DFT results

At the optB88-vdW//rev-vdW-DF2 level, the elementary step AlCl3* → AlCl2* + Cl* on RuAl(100) (Al termination) with CO pre-adsorbed at 11.2 per nm² (surface cell area 1.07 nm²) (remark: the same calculation in rev-vdW-DF2 missed its lab check on clean surfaces' barriers; the saddle has no imaginary mode on a rigid slab; the layer rearranges into a higher form than its reference, and a lower one may exist) shows a saddle-point energy with respect to the gaseous reactant of 1.47 eV.

At the rev-vdW-DF2 level, the reaction HCHO* → CH2* + O* on Rh(111) precovered with 1.9 (EtCp) per nm² (1.57 nm² cell) (remark: this method missed its lab check on clean surfaces' barriers; any barrier to entering the layer is left out) shows a saddle-point energy with respect to the gaseous reactant of 0.01 eV.

At the rev-vdW-DF2 level, O2* dissociation to 2 O* on PF3/Ru(0001) at a coverage of 2.9 PF3/nm² (surface cell area 1.02 nm²) (remark: this method missed its lab check on clean surfaces' barriers; any barrier to entering the layer is left out; the saddle is mainly another motion than the bond's breaking) shows a saddle-point energy with respect to the gaseous reactant of -2.02 eV.

At the RPBE//rev-vdW-DF2 level, the surface reaction CH3OH* → CH3O* + H* on the (110) face of molybdenum with 1.1 preadsorbed C6H5CH3 per nm² (surface cell area 1.75 nm²) (remark: any barrier to entering the layer is left out) shows a saddle-point energy with respect to the gaseous reactant of 0.25 eV.

According to RPBE//rev-vdW-DF2, SiH4* → SiH3* + H* on Ir(211) precovered with 1.6 hfac nm⁻² (1.82 nm² cell, hfac: hexafluoroacetylacetonate) (remark: the saddle is mainly another motion than the bond's breaking; a reactant or product has no intact minimum) has a saddle-point energy with respect to the gaseous reactant of 0.91 eV.

According to RPBE//rev-vdW-DF2, the reaction SiCl4* → SiCl3* + Cl* on Si-terminated MnP-type RhSi(011) (axes b < a < c) precovered with 12.6 Si per nm² (1.58 nm² cell) (remark: the search may have missed a lower arrangement of the layer; the saddle is mainly another motion than the bond's breaking) has a saddle-point energy with respect to the gaseous reactant of 1.12 eV.

At the rev-vdW-DF2 level, the decomposition of *AlH(CH3)2 to *AlH(CH3) and *CH3 over Al-terminated θ-CuAl2(001) already covered by 9.6 Cl adatoms per nm² (surface cell area 1.46 nm²) (remark: this method missed its lab check on clean surfaces' barriers; the layer has a lower arrangement that the search missed; the barrier may be too high, as the path starts above the reactants' lowest state; the surface itself rearranges; the layer rearranges into a higher form than its reference, and a lower one may exist; may include a further rebuilding of the surface; any barrier to entering the layer is left out) shows a saddle-point energy with respect to the gaseous reactant of -0.20 eV.

At the rev-vdW-DF2 level, the reaction TiCpCl3* → TiCpCl2* + Cl* on Al-terminated Al3Ti(110) precovered with 7.1 CH3 per nm² (1.4 nm² cell) (remark: this method missed its lab check on clean surfaces' barriers; the layer has a lower arrangement that the search missed; the saddle has no imaginary mode on a rigid slab; the program warned about an electronic state; the search may have missed a lower arrangement of the layer; the layer is metastable) shows a saddle-point energy with respect to the gaseous reactant of 0.51 eV.

According to RPBE//rev-vdW-DF2, HCl* decomposition into Cl* + H* on aluminum/rhodium-terminated RhAl(110) with 8.9 oxygen atoms per nm² already adsorbed (surface cell area 1.01 nm²) (remark: the saddle has no imaginary mode on a rigid slab; the surface itself rearranges; may include a further rebuilding of the surface; any barrier to entering the layer is left out) has a saddle-point energy with respect to the gaseous reactant of 0.16 eV.

At the r²SCAN+rVV10//rev-vdW-DF2 level, the reaction Ti(N(CH3)2)3(Cp)* → Ti(cyclo[CCHCHCHCH])(N(CH3)2)3* + H* on Si-terminated C54-TiSi2(111) precovered with 17.6 Ti per nm² (surface cell area 1.82 nm²) (remark: the same calculation in rev-vdW-DF2 missed its lab check on clean surfaces' barriers; the program warned about an electronic state) shows a saddle-point energy with respect to the gaseous reactant of -3.68 eV.

At the optB88-vdW//rev-vdW-DF2 level, HI* decomposition into H* and I* on the Si-terminated (112) surface of the tetragonal polymorph of MoSi2 precovered with 6.5 I atoms per nm² (surface cell area 1.24 nm²) (remark: the same calculation in rev-vdW-DF2 missed its lab check on clean surfaces' barriers; the layer has a lower arrangement that the search missed; the surface itself rearranges) shows a saddle-point energy with respect to the gaseous reactant of 0.06 eV and a ΔE_TS relative to the clean surface (gas-phase reference for both) of 0.36 eV.

At the rev-vdW-DF2 level, AlF3(a) → AlF2(a) + F(a) on Al-terminated Al3Ta(110) predosed to a coverage of 8.6 C atoms/nm² (surface cell area 1.4 nm²) (remark: this method missed its lab check on clean surfaces' barriers; the layer has a lower arrangement that the search missed; the surface itself rearranges; counts from the reactant's rearranged layer; the top may be too high, as its layer is in a higher form than the reactant's; may include a further rebuilding of the surface; any barrier to entering the layer is left out) shows a saddle-point energy with respect to the gaseous reactant of -2.42 eV.

According to rev-vdW-DF2, the reaction Ni(Me-amd)2* → Ni(CH3NC(CH3)NCH2)(Me-amd)* + H* on Ni/Si-terminated NiSi(111) precovered with 2.6 Si per nm² (1.54 nm² cell, Me-amd: N,N'-dimethylacetamidinate) (remark: this method missed its lab check on clean surfaces' barriers; the saddle has no imaginary mode on a rigid slab; DFT didn't follow the whole path) has a saddle-point energy with respect to the gaseous reactant of -1.30 eV.

At the optB88-vdW//rev-vdW-DF2 level, the reaction Co(CO)3(NO)* → Co(CO)3* + NO* on Co/Si-terminated CoSi(100) precovered with 20.5 Co per nm² (1.17 nm² cell) (remark: the same calculation in rev-vdW-DF2 missed its lab check on clean surfaces' barriers) shows a saddle-point energy with respect to the gaseous reactant of -3.41 eV.

According to optB88-vdW//rev-vdW-DF2, SiH2Cl2(a) → SiHCl2(a) + H(a) on Si-terminated Mo3Si(110) predosed to a coverage of 8.9 Cl atoms/nm² (surface cell area 1.35 nm²) (remark: the same calculation in rev-vdW-DF2 missed its lab check on clean surfaces' barriers; the barrier may be too low, as DFT didn't follow the whole path) has a saddle-point energy with respect to the gaseous reactant of 1.69 eV.

At the r²SCAN+rVV10//rev-vdW-DF2 level, the elementary step NbBr5* → NbBr4* + Br* on NbSi2(10-12) (Si termination) with CH3 pre-adsorbed at 6.5 per nm² (surface cell area 1.53 nm²) (remark: the same calculation in rev-vdW-DF2 missed its lab check on clean surfaces' barriers; the barrier may be far too high, as the path may not begin at the reactant's lowest pose; the surface itself rearranges; the layer rearranges into a higher form than its reference, and a lower one may exist; may include a further rebuilding of the surface; any barrier to entering the layer is left out; only an estimate, as no saddle converged) shows a saddle-point energy with respect to the gaseous reactant of -0.29 eV.

At the RPBE//rev-vdW-DF2 level, the dissociation of adsorbed Co(CO)3(NO) into adsorbed Co(CO)2(NO) and CO on mixed Al/Co-terminated CoAl(110) precovered with 14.3 aluminum atoms per nm² (surface cell area 0.91 nm²) (remark: the surface itself rearranges; only an estimate, as no saddle converged) shows a saddle-point energy with respect to the gaseous reactant of -1.03 eV and a ΔE_TS relative to the clean surface (gas-phase reference for both) of 0.06 eV.

At the rev-vdW-DF2 level, the reaction AlI3* → AlI2* + I* on Al/Ni-terminated NiAl(110) precovered with 3.2 CH2CHCH2 per nm² (0.94 nm² cell) (remark: this method missed its lab check on clean surfaces' barriers; the surface itself rearranges) shows a saddle-point energy with respect to the gaseous reactant of -1.38 eV.

At the optB88-vdW//rev-vdW-DF2 level, the decomposition of SiH3Cl* to SiH2Cl* + H* over silicon-terminated tetragonal WSi2(112) with preadsorbed chlorine (8.0 atoms/nm²) (surface cell area 1.24 nm²) (remark: the same calculation in rev-vdW-DF2 missed its lab check on clean surfaces' barriers; the layer has a lower arrangement that the search missed; the surface itself rearranges; the layer rearranges into a higher form than its reference, and a lower one may exist; may include a further rebuilding of the surface) shows a saddle-point energy with respect to the gaseous reactant of 1.08 eV.

At the RPBE//rev-vdW-DF2 level, the reaction Si2Cl6* → 2 SiCl3* on Si-terminated CoSi2(111) precovered with 3.4 acac per nm² (1.49 nm² cell, acac: acetylacetonate) (remark: the layer has a lower arrangement that the search missed; counts from the reactant's rearranged layer; the top may be too high, as its layer is in a higher form than the reactant's; the barrier may be too low, as DFT didn't follow the whole path) shows a saddle-point energy with respect to the gaseous reactant of 2.01 eV.

According to r²SCAN+rVV10//rev-vdW-DF2, the reaction Al(CH3CH(CH2)CH3)3* → Al(CH3CH(CH2)CH3)2* + CH3CH(CH2)CH3* on Al/Sc-terminated Al3Sc(111) precovered with 2.0 (MeCp) per nm² (2.03 nm² cell) (remark: the same calculation in rev-vdW-DF2 missed its lab check on clean surfaces' barriers; the surface itself rearranges; any barrier to entering the layer is left out) has a saddle-point energy with respect to the gaseous reactant of -1.03 eV.

At the optB88-vdW//rev-vdW-DF2 level, the reaction SiH2I2* → SiH2I* + I* on Si-terminated IrSi(011) (axes b < a < c) precovered with 5.1 F per nm² (surface cell area 1.57 nm²) (remark: the same calculation in rev-vdW-DF2 missed its lab check on clean surfaces' barriers; any barrier to entering the layer is left out) shows a saddle-point energy with respect to the gaseous reactant of -0.37 eV.